First-principles data

r2SCAN gives the (011) surface of BaIr2Si2 [P21/c] a WF of 2.6 eV.

PBEsol predicts that the (001) surface of CaTi2NbIn2 [P4/mmm] has a WF of 2.7 eV.

PBEsol predicts that the (0001) face of Cs$_2$Ag$_3$ [P$\bar{3}$m1] has a WF of 2.0 eV.

r2SCAN predicts that the (110) face of ScTi$_2$Ru$_3$ [Cmmm] has a WF of 3.2 eV.

r2SCAN+rVV10 gives the (001) face of In$_4$Bi$_3$ [Cmcm] a WF of 4.3 eV.

r2SCAN gives the (021) surface of LiYB4 [Cmmm] a WF of 2.5 eV.

r2SCAN gives the (10$\bar{1}$2) face of Ti$_3$NbN$_4$ [P6$_3$/mmc] a WF of 3.5 eV.

r2SCAN gives the (10$\bar{1}$0) face of TaNbC$_2$ [P6$_3$/mmc] a WF of 3.4 eV.

r2SCAN+rVV10 predicts that the (100) surface of C15 Laves phase BaPd2 [Fd-3m] has a WF of 2.9 eV.

r2SCAN gives the (110) face of RaNbO$_3$ [Pm$\bar{3}$m] a WF of 3.3 eV.

r2SCAN+rVV10 gives the (101) face of Nb$_5$SiSb$_2$ [I4/mcm] a WF of 4.3 eV.

r2SCAN predicts that the (10$\bar{1}$1) face of HoV$_6$Sn$_6$ [P6/mmm] has a WF of 4.4 eV.

r2SCAN+rVV10 predicts that the (210) face of W$_3$Mo [Pm$\bar{3}$n] has a WF of 4.5 eV.

r2SCAN gives the (121) surface of Cu3Al [Pmmn] a WF of 4.8 eV.

r2SCAN gives the (331) face of Fe$_3$Pt [Fm$\bar{3}$m] a WF of 4.4 eV.

r2SCAN+rVV10 predicts that the (011) face of NdMgSb$_2$ [Pbcm] has a WF of 3.8 eV.

PBEsol predicts that the (130) face of Sc$_3$As$_2$S [Immm] has a WF of 3.6 eV.

r2SCAN predicts that the (111) face of ScZr$_2$N$_3$ [P4/nmm] has a WF of 2.1 eV.

r2SCAN predicts that the (001) face of SrOs$_3$RhB$_4$ [I$\bar{4}$] has a WF of 3.1 eV.

r2SCAN gives the (102) face of CaCu$_4$Si$_3$ [P4/mmm] a WF of 4.1 eV.

r2SCAN+rVV10 gives the (10$\bar{1}$3) face of HfNb$_5$ [P$\bar{3}$m1] a WF of 4.2 eV.

r2SCAN+rVV10 gives the (10$\bar{1}$2) face of LuMg$_2$S$_3$ [P$\bar{3}$m1] a WF of 2.3 eV.

r2SCAN predicts that the (101) face of Ti$_4$NbC$_3$N$_2$ [C2/m] has a WF of 3.3 eV.

r2SCAN gives the (131) surface of Sc6GeSe5 [C2/m] a WF of 3.1 eV.